{"formula": "LuTe", "sg": "P4/nmm", "xc": "LDA", "density of states N(E) averaged over approximately EF ± 0.2 eV [states/eV per atom]": 0.483, "avg. Fermi velocity vF [10⁵ m/s]": 5.642}